Simulation summary

formula, symmetry, functional, remark, ratio of bulk to shear moduli (K/G), longitudinal sound velocity [km/s], transverse elastic wave velocity v_t [km/s], v_m [km/s], Θ_D [K], "κ_ph,min [W m⁻¹ K⁻¹]"
SrRuIrP₂, I-4m2, r2SCAN, "metallic, and in good metals electrons carry most of the heat", 2.25, 4.61, 2.43, 2.72, 305, 0.75